Computed values

Ta2CH [P3m1]
functional: r2SCAN meta-GGA
computed band-gap energy: 0.00 eV

Tl2CdO2 [R-3m]
functional: HSE06 hybrid DFT
computed band-gap energy: 1.13 eV

LaV2ReO10 [I4/m]
functional: HSE06 hybrid DFT
computed band-gap energy: 4.31 eV

Mg4Ti3O10 [I41/a]
functional: HSE06 hybrid DFT
computed band-gap energy: 4.77 eV